DFT results

[PBE0-D3(BJ)//ωB97X-D3(BJ)] gaseous LaCl3(C2H4), name: trichloro(ethylene)lanthanum (remark: not checked against measurements): vertical ionization energy = 10.35 eV, adiabatic ionization energy = 9.34 eV, vertical electron affinity = 1.02 eV, adiabatic electron affinity = 1.88 eV, anion vertical detachment energy = 2.76 eV
[ωB97M-V//ωB97X-D3(BJ)] gaseous Pt(PF3)3, name: tris(trifluorophosphine)platinum (remark: not checked against measurements): vertical ionization energy = 9.65 eV, adiabatic ionization energy = 8.40 eV, vertical electron affinity = 1.22 eV, adiabatic electron affinity = 1.64 eV, anion vertical detachment energy = 2.00 eV
[r2SCAN-D4//ωB97X-D3(BJ)] gaseous InCpCl2, name: dichloro(cyclopentadienyl)indium (remark: not checked against measurements): vertical ionization energy = 8.94 eV, adiabatic ionization energy (the cation is rearranged) = 8.31 eV, vertical electron affinity = 0.55 eV, adiabatic electron affinity (the anion is rearranged) = 2.07 eV, anion vertical detachment energy (the anion is rearranged) = 3.27 eV
[CCSD(T)//ωB97X-D3(BJ)] gaseous NiClBr, name: bromochloronickel (remark: not checked against measurements): vertical ionization energy = 10.95 eV, adiabatic electron affinity = 3.11 eV
[ωB97M-V//ωB97X-D3(BJ)] gaseous FeF2, name: iron difluoride (remark: not checked against measurements): vertical ionization energy = 11.14 eV, adiabatic ionization energy = 10.96 eV, vertical electron affinity = 1.45 eV, adiabatic electron affinity = 1.50 eV, anion vertical detachment energy = 1.57 eV
[B2GP-PLYP-D3(BJ)//ωB97X-D3(BJ)] gaseous ReBr, name: rhenium monobromide (remark: not checked against measurements; a ground state's spin is unsure): vertical ionization energy = 7.81 eV, adiabatic ionization energy = 7.54 eV, vertical electron affinity = 1.90 eV, adiabatic electron affinity = 1.94 eV
[B2GP-PLYP-D3(BJ)//ωB97X-D3(BJ)] gaseous HfCl(OMe)3, name: chlorotrimethoxohafnium (remark: not checked against measurements): vertical ionization energy = 9.94 eV, adiabatic ionization energy = 9.65 eV
[B2GP-PLYP-D3(BJ)//ωB97X-D3(BJ)] gaseous MoO(acac), name: (acetylacetonato)oxomolybdenum (remark: not checked against measurements; a ground state's spin is unsure): vertical ionization energy = 6.50 eV, adiabatic ionization energy = 6.46 eV, vertical electron affinity = 0.55 eV, adiabatic electron affinity = 0.82 eV